Formula  Space group  Case  Theory  Remark  log10 of the equilibrium association constant K = [XY]/([X][Y]) in dilute solution at 100 °C (pair and free-solute concentrations per host atom)  log10 of the equilibrium association constant K = [XY]/([X][Y]) in dilute solution at 400 °C (pair and free-solute concentrations per host atom)
Al  Fm-3m  Ti-Ti pair (Ti on Al's site), 108-site supercell  RPBE on rescaled r2SCAN geometries  not checked against measurements; takes r2SCAN's k-mesh correction, which is too large for this functional; only an order of magnitude, with no vibrational entropy  2.2  1.6
Cu  #225  O_i–O_i defect pair, 108 atoms in the defect-free supercell  r²SCAN  not checked against measurements; only an order of magnitude, with no vibrational entropy  5.4  3.4
CuAl2  #140  pair of hydrogen and nitrogen interstitials, structure: θ phase, supercell size: 96 sites  RPBE on rescaled r2SCAN geometries  not checked against measurements; only an order of magnitude, with no vibrational entropy  1.8  1.5
NiAl  #221  Ti_Al–Ti_Al defect pair, CsCl-type structure, 108-site supercell  r²SCAN  not checked against measurements; may not be converged with the k-mesh; only an order of magnitude, with no vibrational entropy  1.7  1.4
Ir  Fm-3m  Al-O pair (Al on Ir's site and O off-centre on a vacant Ir site), 108-site supercell  PBEsol on rescaled r2SCAN geometries  not checked against measurements; may include binding to the vacancy beside O; only an order of magnitude, with no vibrational entropy  12.1  6.9
Ag  #225  In-Rh complex formed by replacing two Ag atoms with one In and one Rh, 108 atoms in the defect-free supercell  r²SCAN  not checked against measurements; only an order of magnitude, with no vibrational entropy  4.0  2.7
Co  Fm-3m  O-O pair (interstitial O), 108-site supercell  r²SCAN  not checked against measurements; r2SCAN overstates cobalt's moment; only an order of magnitude, with no vibrational entropy  6.8  4.1
Rh  #225  Al_Rh + O_i defect complex, 108 atoms in the defect-free supercell  r²SCAN  not checked against measurements; the interaction reaches far, so further shells and periodic images may matter; only an order of magnitude, with no vibrational entropy  12.2  7.0